When Ti_4 on ML 1T-HfS2 (most favorable lying-down configuration) is calculated with r2SCAN+rVV10, the r_min(Ti-Ti) within the cluster is 2.59 angstrom, the minimum distance to surface S atoms is 2.30 angstrom, the Bader net charge on the supported cluster (positive = electron-deficient) is 4.07 e, the Σm_Hirshfeld over the cluster atoms (spin only) is 3.4 Bohr magnetons and the binding energy of the cluster to the surface, relative to the free cluster in the same frozen geometry (positive if bound) is 11.39 eV.
When a 3-atom Ti cluster on Si(111), with one CH3 on each top Si atom (lowest flat-lying form) is calculated with r2SCAN+rVV10, the r_min(Ti-Ti) within the cluster is 2.26 angstrom, the minimum distance to surface H atoms is 2.14 angstrom, the Bader net charge on the supported cluster (positive = electron-deficient) is 0.56 e, the Σm_Hirshfeld over the cluster atoms (spin only) is 5.4 Bohr magnetons and the binding energy of the cluster to the surface, relative to the free cluster in the same frozen geometry (positive if bound) is 0.86 eV.
We ran DFT-PBEsol on a 6-atom Ti cluster on bare β-Mo2N(001) (lowest heaped or upright form) and found that its r_min(Ti-Ti) within the cluster is 2.43 angstrom, its minimum distance to surface N atoms is 1.95 angstrom, its Bader net charge on the supported cluster (positive = electron-deficient) is 3.21 e, its Σm_Hirshfeld over the cluster atoms (spin only) is 0.0 Bohr magnetons and its binding energy of the cluster to the surface, relative to the free cluster in the same frozen geometry (positive if bound) is 18.48 eV.
When a 2-atom Ti cluster on monolayer h-BN (lowest flat-lying form) is calculated with r2SCAN+rVV10, the r_min(Ti-Ti) within the cluster is 1.99 angstrom, the minimum distance to surface N atoms is 2.30 angstrom, the Bader net charge on the supported cluster (positive = electron-deficient) is 0.60 e, the Σm_Hirshfeld over the cluster atoms (spin only) is 1.8 Bohr magnetons and the binding energy of the cluster to the surface, relative to the free cluster in the same frozen geometry (positive if bound) is 1.32 eV.
When a 6-atom Ti cluster on α-cristobalite SiO2(101) at 4.9 F nm⁻² (lowest-energy non-flat-lying structure) is calculated with r2SCAN+rVV10 (remark: an atom lies within the surface), the r_min(Ti-Ti) within the cluster is 2.39 angstrom, the minimum distance to surface F atoms is 2.03 angstrom, the Bader net charge on the supported cluster (positive = electron-deficient) is 2.79 e, the Σm_Hirshfeld over the cluster atoms (spin only) is 4.0 Bohr magnetons and the binding energy of the cluster to the surface, relative to the free cluster in the same frozen geometry (positive if bound) is 4.13 eV.